Simulation summary

[ωB97X-D3(BJ)] precursor complex for gas-phase protolysis, RuOF₄ + CH₃CH(CH₃)OH → RuO(CH₃CH(CH₃)O)F₃ + HF, singlet: entropy difference ΔS vs. free reactants (298 K, 1 bar) = -164.5 J/(mol K), Hirshfeld partial charge summed over the first reactant's atoms = -0.15 e
[r2SCAN] amorphous Ga-Zn-O with Ga:Zn = 1:1, O atom (bonded to 4 Zn; 3.21 Å from the defect) at an O vacancy (charge 0; the missing O was bonded to 1 Ga and 3 Zn; nearest metals Zn at 1.6 Å, Ga at 1.6 Å, Zn at 1.8 Å, Ga at 3.0 Å and Zn at 3.0 Å) (remark: not checked against measurements; a learned potential made the glass; with the core hole its sign may differ): initial-state O 1s core-level binding energy shift relative to the O average in the defect-free film = -0.50 eV, defect-induced initial-state shift in the O 1s binding energy of the same atom = -0.18 eV
[r2SCAN + transition-state theory with a kT/h prefactor] a Si dangling bond (backed by three O) near the interface of SiO2 on Si0.75Ge0.25(110) strained to Si, 4.3 Å into the amorphous SiO2 from interface 2, total charge 0, reaction: Si-H + H′2 → Si-H′ + HH′ (remark: one path at one site in one model; the same calculation in HSE06 missed its lab check): log10 kf (kf in s⁻¹, ZPE-corrected) at 125 °C = -19.0, log10 kf (kf in s⁻¹, ZPE-corrected) at 400 °C = -5.7, decadic logarithm of the ZPVE-corrected rate constant of the reverse reaction in s⁻¹ at 125 °C = -17.8, decadic logarithm of the ZPVE-corrected rate constant of the reverse reaction in s⁻¹ at 400 °C = -5.0
[HSE06] 2 added H at a regular Ge-Ge bond near the GeO₂/Ge(001) interface, 1.1 Å into the Ge from interface 1 (remark: one site in one model; the passivant doesn't stay bonded at the defect; its depth differs with its charge; not checked against measurements): binding energy relative to 2 free H atoms (positive if bound), Fermi level at the VBM of Ge = 4.43 eV
[r2SCAN] a P vacancy with added F near the interface of Al2O3 on In-terminated InP(001), 2.0 Å into the InP from interface 1, the upper cation-terminated (001) face of InP against Al2O3 (remark: one site in one model; includes a wider rearrangement of the stack; its depth differs with its charge; not checked against measurements): F trapping energy relative to the F interstitial 9.1 Å into InP (positive = bound), EF at the gap center of InP = 1.66 eV, binding energy (positive if bound) relative to interstitial F 9.1 Å into the InP, Fermi level at the CBM of InP = 1.52 eV
[HSE06+D3(BJ)//r2SCAN+rVV10] Fe_2 cluster on low-cristobalite SiO₂(101) with 4.9 single silanol groups per square nanometre, unreacted with the surface (remark: the same calculation in r2SCAN+rVV10 missed its lab check; may include a change of the surface itself; rests on an intact structure that is metastable against reacting with the surface): energy difference between heaped or upright and flat-lying structures (former minus latter) = -0.25 eV
[BEEF-vdW on rev-vdW-DF2 geometries] pristine TiN(100), ordered monolayer of the thiol C11H25NS (R-SH → RS* + ½ H2, R = 11-aminoundecyl), 4.48 molecules per nm², 2 per cell (remark: this kind of calculation missed its lab check; such changes were mostly too negative): ΔWF upon coating = 1.29 eV
[LAK on r2SCAN geometries] amorphous multicomponent oxide with In, Ga and Zn cations in a mole ratio of 10:1:1, In atom (bonded to 5 O; 3.75 Å from the defect) at an O vacancy (charge 0; the missing O was bonded to 3 In; nearest metals In at 2.1 Å, In at 2.2 Å, In at 2.8 Å, In at 3.6 Å and In at 3.6 Å) (remark: such values missed their lab check, which had only other elements; a learned potential made the glass; it may ionize in a larger cell; includes a lasting rearrangement of the glass): ¹¹⁵In quadrupolar coupling constant C_Q = -164 MHz
[ωB97M-V/SMD//B3LYP-D4] F⁻-mediated splitting of SiF₃-OSiH₃ (SiO₂ model cluster) at its Si–O bond under aqueous conditions, 4 further explicit waters, etchant at 1 mol/L, associative path (remark: this method missed its lab check): ΔEel (separated reactants → INT1 adduct) = -105.9 kJ mol⁻¹, ΔE‡_elec (separated reactants → TS2, Si–O bond formation) = -85.5 kJ mol⁻¹, electronic energy of the second intermediate (adduct) relative to the isolated reactants = -108.7 kJ mol⁻¹, TS3 electronic energy relative to the sum of the isolated reactant energies (2-fold H transfer) = -73.9 kJ mol⁻¹, electronic energy ΔE of the third reaction intermediate (adduct) measured from the separated reactants = -78.9 kJ mol⁻¹, electronic energy change from the separated reactants to the fourth transition state (transfer of hydrogen) = -79.5 kJ mol⁻¹
[LAK on r2SCAN geometries] β-Ga2O3 (C2/m) with Re on 4.17% of the Ga sites (1.6×10²¹ cm⁻³), periodic array of neutral dopants, site beside 6 O, at the undoped r2SCAN lattice, site symmetry m, no spin-orbit coupling (remark: not checked against measurements; dopant states pin the Fermi level, so the carrier count is an estimate): mean energy of the lowest Re d minority-channel level in the conduction band above the VB edge = 3.88 eV, lower band edge of the lowest minority-channel Re d resonance in the conduction band with respect to the VBM = 3.82 eV, maximum energy of the lowest minority-spin Re d-like conduction-band resonance above E_VBM = 3.91 eV, filling fraction of the lowest-lying minority-spin Re d state in the conduction band = 81 %, Re contribution to the lowest Re d level in the conduction band, minority-spin channel = 81 %
[PBEsol on rescaled r2SCAN geometries] TiSi₂ [Fddd], unsupported (111) film with a thickness of 0.87 nm, made, with a the shortest axis and c the longest, 14 atomic layers, both faces Si-terminated and cut 0.28 Å above the next Si layer, with 4.4 H atoms/nm² adsorbed in an ordered layer on the top face (remark: not checked against measurements; for the clean film: partly reconstructed from the ideal cut): adsorption energy per H atom relative to ½ H₂ (negative = bound, no ZPE) = -0.37 eV
[ωB97X-D3(BJ)] gas-phase ligand-exchange reaction Rh(CH₃)F₅ + Al(CH₃)₃ → Rh(CH₃)₂F₄ + Al(CH₃)₂F (remark: a species has a lower, rearranged form; a species is a high-lying quartet, not what would really form): Rh–F bond distance (reacting bond, first reactant) = 1.86 angstrom, Rh–F Mayer bond order in the first reactant (reacting bond) = 0.84, first reactant's Hirshfeld charge on rhodium = 0.90 e
[LAK on r2SCAN geometries] amorphous In-Ga-Zn oxide (In:Ga:Zn = 1:2:1), Ga atom (bonded to 4 O; 3.77 Å from the defect) at an O vacancy (charge 0; the missing O was bonded to 2 In and 1 Ga; nearest metals Zn at 1.5 Å, Ga at 1.8 Å, In at 2.2 Å, In at 2.4 Å and In at 3.7 Å) (remark: such values missed their lab check; a learned potential made the glass; the sign means little, as η is near 1): nuclear quadrupole coupling constant C_Q of ⁷¹Ga = -10.8 MHz
[ωB97M-V/SMD//B3LYP-D4] HF₂⁻ attack, with NH₄⁺ present, on the Si-O bond of the BSG cluster Si(OH)₃-OB(OH)₂ in water, 3 further explicit waters, etchant at 1 mol/L, its parts already together, associative path (remark: this method missed its lab check; the change with temperature is unreliable): maximum Gibbs energy rise from the reactants or any minimum to a later transition state at 80 °C = 49.9 kJ mol⁻¹, log10(k_Eyring/s⁻¹) per bond at 80 °C with 1 mol/L pre-associated etchant = 5.5
[B3LYP-D4/C-PCM] TS2 of the aqueous Si(OSiH₃)(OH)₂-OSiH₃ + H2O reaction (Si–O cleavage, cluster model of SiO₂), 2 further explicit waters, in pure water, associative path; at this point: H transfer: interatomic distance r(Si-O) for the bond to the departing group = 1.754 angstrom, absolute value of the imaginary frequency = 476 cm-1
[r2SCAN with semicore states] amorphous In-Ga-Zn oxide (In:Ga:Zn = 3:1:1), In atom (bonded to 5 O at 2.09 to 2.17 Å) (the lower in coupling of 2 such), defect-free, quenched sample 8 (remark: such values missed their lab check, which had only other elements; a learned potential made the glass): ¹¹⁵In quadrupolar coupling constant C_Q = 160 MHz
[r2SCAN+rVV10//rev-vdW-DF2] Si₃H₈* on Si-terminated TaSi₂(101̄2) precovered by CH₃O* at 7.9 nm⁻², 1.53 nm² cell (remark: the same calculation in rev-vdW-DF2 missed its lab check on clean surfaces; the surface itself rearranges; the layer rearranges into a lower form than its reference; an adsorbed state may be short-lived; it may split as it lands; the layer has a lower arrangement that the search missed; the search may have missed a lower arrangement of the layer; may include a further rebuilding of the surface): energy of adsorption (negative = exothermic) = -0.37 eV
[r2SCAN] zinc-blende GaAs [F-43m], S on As's site next to a vacancy of Ga, charge -2, C3v symmetry, atom: the defect's S, with 3 Ga as neighbours: on-site IFC along the stiffest principal axis (rest of the lattice fixed) = 8.69 eV/Å², middle eigenvalue of the on-site force-constant matrix with all other atoms held fixed = 8.68 eV/Å², minimum principal value of the onsite force-constant tensor Φii (all other atoms clamped) = 4.09 eV/Å²
[r2SCAN+rVV10] SiMe4 adsorbed on amorphous HfO2 with 6.7 F per nm², coverage 0.84 per nm², intact (remark: one small patch, and a learned potential made the glass; the surface is metastable, as it has a lower form): surface deformation energy = 0.07 eV, adsorbate strain energy (distortion/interaction analysis) = 0.04 eV, adsorbate-slab interaction energy, excluding deformation energies = -0.78 eV, adsorption energy contribution from nonlocal vdW correlation = -0.38 eV
[r2SCAN+rVV10] β-phase Si₃N₄(0001) at coverages of 6.0 NH₂ nm⁻² and 6.0 NH nm⁻², reaction N-H* + N-Ti(NMe2)3* → (N)2Ti(NMe2)2* + HNMe2 (later ligand exchange; following N-H* + Ti(NMe2)4 → N-Ti(NMe2)3* + HNMe2; the grafted Ti is bonded to one NH of the surface), 1.50 nm² cell: ΔZPE of the activation barrier = -0.12 eV
[HSE06] tungsten substituting for gallium near the interface of amorphous HfO₂ on amorphous InGaZnO₄, 2.8 Å into the amorphous InGaZnO4 from interface 1 (remark: one site in one model; one charge is only metastable; includes a wider rearrangement of the stack): (+3/+2) charge transition level above the a-InGaZnO₄ VBM = 3.63 eV
[rev-vdW-DF2] the reaction Mo(PhEt)2* → Mo(PhEt)* + PhEt* on Mo(321) precovered with 5.4 CO per nm², 1.67 nm² cell, PhEt: ethylbenzene: Mo–C distance in the transition state, breaking bond = 3.00 angstrom, imaginary frequency of the transition state (magnitude, rigid slab) = 97 cm-1, transition-state net Bader charge of the adsorbate = -0.86 e, zero-point energy contribution to the forward activation barrier = 0.01 eV
[optB88-vdW//rev-vdW-DF2] reaction Cu(CH3)* → Cu* + CH3* on Al/Cu-terminated θ-CuAl2(101) (remark: the same calculation in rev-vdW-DF2 missed its lab check): ETS − EIS, with the adsorbed reactant as initial state = 0.00 eV
[PBEsol on HSE06 geometries] h-BN, Be(B) defect, at the measured lattice, charge 0, spin 1/2, about C2v symmetry, nucleus: B with 3 N at 1.44 to 1.45 Å, 1.44 Å from the atom with the most spin, mean of 2 alike: a_iso(¹¹B) = -7.46 MHz, ¹¹B anisotropic hyperfine constant b (A∥ = a + 2b) = 1.22 MHz, ¹¹B quadrupolar coupling constant CQ = 3.49 MHz, net spin within the atom's Voronoi cell = 0.001 electrons
[r2SCAN+rVV10] polar orthorhombic (Pca21) ZrO2 with Al on 3.12% of the cation sites and Cl on 1.56% of the anion sites, stress-free, one quasi-random Zr31AlO63Cl cell: effective coordination number around Al = 5.3, mean interatomic distance from Al to its bonded neighbors = 1.924 angstrom, effective coordination number around Zr = 6.6, mean interatomic distance from Zr to its bonded neighbors = 2.144 angstrom, effective coordination number around O = 3.3, mean interatomic distance from O to its bonded neighbors = 2.134 angstrom
[harmonic transition-state theory on optB88-vdW//rev-vdW-DF2] AlH(CH₃)₂* dissociation to Al(CH₃)₂* and H* on the Al/Sc-terminated Al₃Sc(111) surface at a preadsorbed Br coverage of 8.6 nm⁻², 1.16 nm² cell (remark: the same calculation in rev-vdW-DF2 missed its lab check on clean surfaces' barriers; the layer rearranges into a higher form than its reference, and a lower one may exist; an adsorbed state may be short-lived; the saddle has no imaginary mode on a rigid slab): log10 kb (s⁻¹ per site, unit coverages) at 300 °C = 6.7
[ωB97X-D3(BJ)] the transition state of the gas-phase insertion GeH4 + SiHCl → GeH3SiH2Cl, singlet path: absolute value of the imaginary frequency = 502 cm-1, Hirshfeld partial charge summed over the first reactant's atoms = 0.13 e
[r2SCAN on r2SCAN+rVV10 geometries] a-La₂Hf₂O₇, reaction Hf-O + H2O → Hf-OH + H-O of one molecule with one Hf-O bond, at one typical bond (remark: the same calculation in r2SCAN+rVV10 missed its lab check on reaction energies; a learned potential made the glass; the search is unsure in glasses with a metal; many such bonds gave no path; the energy may include a settling of the glass): reaction energy ΔE referenced to the isolated molecule and the bare glass, negative if favorable = -0.29 eV
[HSE06 on r2SCAN+rVV10 geometries] calcium and tin co-doped GaN, hexagonal BN-like polymorph with planarity enforced, 12.5% and 12.5% of cation sites respectively, stress-free, one quasi-random Ga36Ca6Sn6N48 cell (remark: not checked against measurements): ΔE relative to wurtzite = 356.5 meV per formula unit
[rev-vdW-DF2] (001) face of silicon (2×1 structure, rest of the surface covered with H), band of the antisymmetric Ge-H stretch of GeH3 bonded to Ge (2 modes per cell) at the reacting site after the step Ge2H6(g) → Ge2H5* + H* (at the two atoms of one dimer (bare Si and bare Si)), 2.4 nm² cell (remark: the product may have lower forms): intensity-weighted band center in the harmonic approximation = 2073 cm-1
[LAK on r2SCAN geometries] amorphous Ga-Zn oxide (Ga:Zn = 2:1), O atom (bonded to 1 Ga and 3 Zn; 3.17 Å from the defect) at an O vacancy (charge +2; the missing O was bonded to 2 Ga and 1 Zn; nearest metals Zn at 1.8 Å, Ga at 2.1 Å, Ga at 2.6 Å, Zn at 3.0 Å and Ga at 3.3 Å) (remark: such values missed their lab check; a learned potential made the glass; the sign means little, as η is near 1): C_Q (e²qQ/h) of ¹⁷O = 3.38 MHz
[RPBE] Ru [P6₃/mmc], in tension along [2-1-13], other stresses relaxed: tensile Cauchy stress σ at a strain of 1% = 4.58 GPa, tensile Cauchy stress σ at a strain of 2.5% = 10.8 GPa, tensile Cauchy stress σ at a strain of 5% = 19.4 GPa